When V3CAs (Cmcm) (partner: GaN(10-10)) is calculated with r2SCAN+rVV10 with HSE06's edges, the Schottky barrier for electrons against GaN(10−10) by r2SCAN+rVV10 with HSE06's edges is 1.26 eV and the Schottky barrier for holes against GaN(10−10) by r2SCAN+rVV10 with HSE06's edges is 1.99 eV.
We ran r2SCAN+rVV10 with HSE06's edges on eta-Ti3N2 (partner: GaN(10-10), face: (0 0 1)) and found that its Schottky barrier for electrons against GaN(10−10) by r2SCAN+rVV10 with HSE06's edges is 1.29 eV and its Schottky barrier for holes against GaN(10−10) by r2SCAN+rVV10 with HSE06's edges is 1.96 eV.